Computed values

r2SCAN+rVV10 run on a-SiO₂ (4.1 OH/nm²), reaction O-H* + O-Nb(OEt)4* → (O)2Nb(OEt)3* + EtOH (later ligand exchange; following O-H* + Nb(OEt)5 → O-Nb(OEt)4* + EtOH; the grafted Nb is bonded to one O and one OH of the surface), periodic cell with a 1.45 nm² cross section (remark: one patch of a glass that a learned potential made) finished: ΔE_ZPE for the activation barrier = -0.10 eV, zero-point correction to ΔE_rxn to the separated products = -0.04 eV
r2SCAN molecular dynamics run on chlorinated monoclinic HfO₂(-111) (2.3 terminal Cl nm⁻², 6.9 bridging Cl nm⁻²), one impact of a neutral 15 eV Ar atom, incident along the normal, aimed at a point 0.1 Å from the highest Hf atom, on a line that passes 0.10 Å from Hf at the top and 1.27 Å from O 1.5 Å below the top, slab at 0 K (remark: not checked against measurements; one trajectory, not a mean) finished: Ar kinetic energy after reflection = 5.09 eV, Ar energy retention on reflection = 33.9 %, polar emission angle of reflected argon, measured from the target normal = 15 degrees, angular deflection of the scattered argon from its initial direction = 165 degrees
HSE06 on r2SCAN geometries run on amorphous multicomponent oxide with In, Ga and Zn cations in a mole ratio of 1:4:1, Zn atom (bonded to 5 O; to 4 O without the defect; 2.73 Å from the defect) at interstitial H (charge -1; as a hydroxyl; nearest metals Ga at 2.5 Å, Zn at 2.5 Å, Ga at 2.5 Å, Ga at 2.5 Å and Ga at 2.7 Å) (remark: such values missed their lab check; a learned potential made the glass; metals trap two of the electrons, and in HSE06 such forms are almost never as stable as charge +1; includes a lasting rearrangement of the glass; the sign means little, as η is near 1) finished: nuclear quadrupole coupling constant C_Q of ⁶⁷Zn = -25.4 MHz
rev-vdW-DF2//r2SCAN+rVV10 run on hydroxylated β-Ga₂O₃(010) with 5.8 terminal and 5.8 bridging OH/nm², reaction O-H* + In(NMe2)3 → O-In(NMe2)2* + HNMe2 (first ligand exchange), 1.37 nm² slab cell (remark: not checked against measurements; a more strongly bound state lies off this path) finished: pre-reaction adsorption energy, negative when bound = -1.84 eV
HSE06 run on diamond-cubic Ge (space group Fd-3m), In on Ge's site next to a vacancy of Ge, in its lowest form at each charge (remark: the spin is unsure) finished: (0/-1) charge transition level above the VBM at -1.5% hydrostatic volume change = 0.167 eV, (0/-1) charge transition level above the VBM at +1.5% hydrostatic volume change = 0.164 eV, (0/-1) transition level above the valence band maximum under -2% biaxial (001) in-plane strain, for the lowest-energy orientation = 0.125 eV, (0/-1) transition level above the valence band maximum under +2% biaxial (001) in-plane strain, for the lowest-energy orientation = 0.021 eV, (0/-1) charge transition level above the VBM at -1% strain under uniaxial stress along [110], most favorable defect orientation = 0.100 eV, (0/-1) charge transition level above the VBM at +1% strain under uniaxial stress along [110], most favorable defect orientation = 0.140 eV
LDA run on an α-In2Se3-type monolayer of Ga2S3, at -2% biaxial strain, in a form with sixfold metals and the middle anion off-centre, on the polar form's lattice (remark: not checked against measurements) finished: ΔE_tot w.r.t. the polar polymorph = 92.71 meV per 5-atom cell
transition-state theory with Eckart tunneling on CCSD(T)//ωB97X-D3(BJ) run on the gas-phase ligand exchange WH(O)2Cl + AlH3 → WH2(O)2 + AlH2Cl (remark: not checked against measurements; in ωB97M-V at 300 °C it's limited by collisions, so only an upper bound; overstated, as the saddle lies below the reactants; the pair may be trapped as a complex; its basis overbinds saddles with such heavy atoms, so the barrier is probably too low) finished: log₁₀ of the rate coefficient in cm³ molecule⁻¹ s⁻¹ at 100 °C in the high-pressure limit = -9.4, log₁₀ of the rate coefficient in cm³ molecule⁻¹ s⁻¹ at 200 °C in the high-pressure limit = -9.3, log₁₀ of the rate coefficient in cm³ molecule⁻¹ s⁻¹ at 300 °C in the high-pressure limit = -9.3, log₁₀ of the rate coefficient in cm³ molecule⁻¹ s⁻¹ at 400 °C in the high-pressure limit = -9.3
PBE0-D3(BJ)/SMD//B3LYP-D4 run on cleavage of the Si-N bond in Si(NH₂)F₂-NHSiH₃ (Si3N4 cluster model) by aqueous F⁻ in the presence of NH₄⁺, associative reaction path, 1 M etchant as a preformed complex, 3 added explicit waters (remark: this method missed its lab check) finished: complexation free energy at 25 °C (reactant complex minus separated reactants) = 20.4 kJ/mol, Gibbs energy change from the separated reactants to the first intermediate (adduct) at 25 °C = -4.1 kJ/mol, free energy of the hydrogen-transfer transition state TS2 with respect to the isolated reactants at 25 °C = 2.8 kJ/mol, ΔG of the second intermediate vs. separated reactants (adduct, 25 °C) = -12.0 kJ/mol, ΔG‡ of TS3 for Si–O formation with H transfer at 25 °C, measured from the separated reactants = 21.0 kJ/mol, Gibbs free energy of the third intermediate (adduct) relative to the separated reactants at 25 °C = -21.5 kJ/mol
ωB97M-V//ωB97X-D3(BJ) run on the gas-phase dissociative ionization e⁻ + Hf(OMe)4(thf) → Hf(OMe)4 + THF⁺ + 2 e⁻, thf: tetrahydrofuran (remark: not checked against measurements) finished: Eth (thermochemical, 0 K) = 9.81 eV
HSE06+D3(BJ) run on O vacancy plus F close to the interface between amorphous SiO₂ and a MoS₂ monolayer, 1.8 Å deep in a-SiO₂, measured from interface 1 (remark: one site in one model; includes a wider rearrangement of the stack; not checked against measurements) finished: binding energy (positive if bound) relative to interstitial F 6.9 Å into the amorphous SiO2 (Fermi level at the VBM of monolayer MoS2) = 4.09 eV, binding energy (positive if bound) relative to interstitial F 6.9 Å into the amorphous SiO2 (Fermi level at mid-gap of monolayer MoS2) = 3.01 eV, binding energy (positive if bound) relative to interstitial F 6.9 Å into the amorphous SiO2 (Fermi level at the CBM of monolayer MoS2) = 1.31 eV
r2SCAN run on zircon-type hafnium(IV) silicate, Gd_{Si} center finished: nearest-neighbor Gd-O distance (charge state 0) = 2.05 Å, distance of the Gd atom from the lattice site, charge 0 = 0.61 Å, nearest-neighbor Gd-O distance (charge state -1) = 2.06 Å, distance of the Gd atom from the lattice site, charge -1 = 0.55 Å
TASK run on Ge dangling bond (backed by two O and one Ge) with B in place of the Ge near the interface of GeO2 on Ge(001) (model 2), 1.2 Å deep in a-GeO₂, measured from interface 1 (remark: one site in one model; shallow levels aren't counted) finished: stable charge state throughout the Ge band gap = 0.00 e
HSE06 on r2SCAN geometries run on amorphous multicomponent oxide with In, Ga and Zn cations in a mole ratio of 2:3:1, O atom (bonded to 2 In, 1 Ga and 1 Zn; 3.28 Å from the defect) at an O vacancy holding two H (charge +2; as one H on metal and a hydroxyl; the missing O was bonded to 1 In, 2 Ga and 1 Zn; nearest metals Ga at 1.8 Å, Ga at 2.3 Å, In at 2.4 Å, Zn at 2.8 Å and Ga at 3.4 Å) (remark: such values missed their lab check; a learned potential made the glass) finished: ¹⁷O quadrupole coupling C_Q (eQV_zz/h) = 3.04 MHz
r2SCAN with HSE06 band edges run on Si2CN4 (space group Aea2), Rh on Si's site finished: zero-phonon line (ZPL) for electron capture at q = 0 = 3.47 eV, relaxation energy for electron capture in charge state 0 = 0.65 eV, average phonon energy for electron capture in charge state 0 = 106 meV, configuration-coordinate crossing-point barrier for electron capture by the 0 charge state = 3.03 eV, luminescence band width at 300 K for capture of an electron by the defect with charge 0 = 0.63 eV
r2SCAN run on Ni₂Si (dinickel silicide) (space group Pnma), unsupported nanowire of diameter 0.64 nm with its axis along [100], made, 15 atoms per unit cell, composition Ni₁₀Si₅ (remark: partly reconstructed from the ideal cut; magnetic here, unlike the bulk, perhaps spuriously; functionals differ widely on its moments) finished: largest atomic moment, m_max = 0.68 Bohr magnetons, lowest site magnetic moment (largest moment taken as positive) = -0.14 Bohr magnetons, signed sum of atomic magnetic moments in the 15-atom cell = 1.24 Bohr magnetons
RPBE on rescaled rev-vdW-DF2 geometries run on C substituting for one Ti atom at a depth of 0.8 Å in Si/Ti-terminated TiSi(210), lattice parameters b < c < a, C relaxed off-site (remark: the same calculation in rev-vdW-DF2 missed its lab check on pure metals; run without spin, though it may be magnetic; metastable, as the impurity lies lower away from the site) finished: C-on-Ti formation energy E_form (chemical potentials: gas-phase CH₄ − 2 H₂ for C, elemental solid for Ti) = 5.37 eV, segregation energy relative to the equivalent site 5.1 Å below the surface (negative if this site is favored) = -0.52 eV
r2SCAN+rVV10//rev-vdW-DF2 run on CH₃OH* → CH₃O* + H* on Ru(0001) precovered with 1.3 dmbd nm⁻², 1.59 nm² cell, dmbd: 2,3-dimethylbutadiene (remark: the same calculation in rev-vdW-DF2 missed its lab check on clean surfaces' barriers; the clean surface's cell may differ in width) finished: ETS(covered) − ETS(clean), both relative to the gas phase = -0.05 eV
DD-PBE0 on HSE06 geometries run on wurtzite AlN (space group P63mc), Ga on Al's site next to a vacancy of Al, charge -1, spin 1, about C1 symmetry, nucleus: Al with 4 N at 1.87 to 1.90 Å, 1.87 Å from the atom with the most spin finished: quadrupole coupling constant CQ(²⁷Al) = 3.82 MHz, Voronoi spin population of the atom = 0.000 electrons
HISS run on interstitial germanium close to the interface of a HfO₂/SiO₂ bilayer on (001)-oriented Si₀.₇₅Ge₀.₂₅ biaxially strained to the Si lattice constant, 0.3 Å into the Si0.75Ge0.25 from interface 4, the lower (001) face of Si0.75Ge0.25 against SiO2, bonded to 3 Ge + 2 Si at charge +2, bonded to 1 Ge + 1 H + 1 Si at charge -1, Fermi level at the VBM of Si0.75Ge0.25, against Ge (remark: one site in one model; the defect moves or rebonds away from this site; not checked against measurements) finished: formation energy for a defect charge of 0 = 2.26 eV, formation energy for a defect charge of -1 = 4.10 eV
B3LYP-D4/C-PCM run on first intermediate in the aqueous cleavage of the Si-H bond of Si(SiH3)2(OH)-H (a cluster model of silicon) by OH⁻ with N(CH3)4⁺, 3 further explicit waters, etchant at 1 mol/L, its parts already together, associative path; at this point: adduct finished: Si-H bond distance (bond to the leaving group) = 1.484 Å
binary-encounter-Bethe (BEB) theory on G0W0 levels//ωB97X-D3(BJ) run on gaseous MoO2Cl2(OMe2), name: dichloro(dimethyl ether)dioxomolybdenum (remark: not checked against measurements) finished: peak electron-impact total ionization cross section (TICS) = 21.5 Å², electron energy at the ionization cross section maximum = 81 eV
r2SCAN molecular dynamics run on bare MgO(100) modified by 2:1 F-for-O replacement (0.7/nm²), recoil ejection of MgF2 from the surface, 11.7 eV recoil along the outward surface normal applied to MgF₂ as a unit, bridging ligands included, 4 Mg-O and 5 F-Mg surface bonds, Mg 1.41 Å beneath the topmost atom, 1.41 nm² supercell, T = 0 K, single MD trajectory finished: vertical displacement of MgF₂ at 110.67 fs = 3.51 Å
PBEsol run on RuAl (CsCl prototype), Σ5 (210)[001] symmetric tilt GB, Mn on Al site, solute concentration at the boundary of 1 atom/1.19 nm² (remark: not checked against measurements) finished: solute segregation energy to the energetically preferred site from a substitutional site in bulk RuAl (negative if bound) = 0.00 eV
r2SCAN run on excess Mo atom in non-crystalline Al₃O₃N, charge state q = 0, lowest-energy site per supercell, averaged over supercells (remark: a learned potential made the glass) finished: net Bader charge of Mo = 0.15 e, total magnetic moment = 3 Bohr magnetons